First-principles data

Compound & Space group & System & Method & Result \\
\hline
NiCuCo$_{3}$ & Cm & - & r²SCAN & formation energy 0.06 eV per atom \\
GeSiC & Cm & boron replacing carbon (BC) (site 1 of 2), 1 out of 12 & optPBE-vdW & density of states within about 0.4 eV of the Fermi level 0.102 states/eV per atom \\